Simulation summary

formula, case, method, remark, "energy of the transition state less that on the clean surface, both relative to the gas [eV]"
the reaction CH3OH* → CH3O* + H* on Ru(0001) precovered with 1.3 dmpd per nm², "1.59 nm² cell, dmpd: 2,4-dimethylpentadienyl", optB88-vdW//rev-vdW-DF2, the same calculation in rev-vdW-DF2 missed its lab check on clean surfaces' barriers; the clean surface's cell may differ in width, -0.15
dissociation of adsorbed SiH(CH₃)₃ to adsorbed Si(CH₃)₃ and H on Mo(110) with 2.3 preadsorbed acetylacetonate ligands per nm², "1.75 nm² cell, acac: acetylacetonate", optB88-vdW//rev-vdW-DF2, the same calculation in rev-vdW-DF2 missed its lab check on clean surfaces' barriers; the layer has a lower arrangement that the search missed; the clean surface's value is doubtful; the clean surface's cell may differ in width, 0.32
RhCl₃(a) → RhCl₂(a) + Cl(a) on the Rh(111) surface with a preadsorbed hydrogen density of 11.9 atoms/nm², surface cell area 1.01 nm², optB88-vdW//rev-vdW-DF2, the same calculation in rev-vdW-DF2 missed its lab check on clean surfaces' barriers; the clean surface's value is doubtful, 1.03
reaction Ir(MeCp)(cod)* → Ir(cyclo[C(CH2)CHCHCHCH])(cod)* + H* on Ir(211) precovered with 5.5 H per nm², "1.82 nm² cell, cod: 1,5-cyclooctadiene", optB88-vdW//rev-vdW-DF2, "the same calculation in rev-vdW-DF2 missed its lab check on clean surfaces' barriers; the barrier may be far too high, as the path may not begin at the reactant's lowest pose; it binds differently on the clean surface", 1.55